Computed values

DFT-PBEsol gives GeSiS4 in I-4 (remark: without LO-TO splitting) a highest-frequency Γ mode without LO–TO splitting of 522 cm⁻¹.
MACE-MPA-0+D3(BJ) (machine-learned potential) predicts that MgSiPAs in I212121 (remark: without LO-TO splitting) has a highest-frequency Γ mode without LO–TO splitting of 456 cm⁻¹.
DFT-PBEsol gives K2Sn2PSb in P3m1 (remark: without LO-TO splitting) a highest-frequency Γ mode without LO–TO splitting of 269 cm⁻¹.
DFT-PBEsol predicts that K2MgSnS4 in I-42m, no. 121 (remark: without LO-TO splitting) has a highest-frequency Γ mode without LO–TO splitting of 365 cm⁻¹.
DFT-r2SCAN predicts that SrCo2Al3 in P6/mmm, no. 191 (remark: without LO-TO splitting) has a highest-frequency Γ mode without LO–TO splitting of 397 cm⁻¹.
DFT (LDA) predicts that LaCuSe2 in R-3m, no. 166 (remark: without LO-TO splitting) has a highest-frequency Γ mode without LO–TO splitting of 341 cm⁻¹.
MACE-MPA-0 (machine-learned potential) predicts that BaZnGe in P63/mmc (+2.4% biaxial strain in the (0001) plane) (remark: without LO-TO splitting) has a highest-frequency Γ mode without LO–TO splitting of 143 cm⁻¹.
PET-MAD-S 1.6 (machine-learned potential) gives NbGaBr6 in R-3, no. 148 (remark: without LO-TO splitting) a highest-frequency Γ mode without LO–TO splitting of 208 cm⁻¹.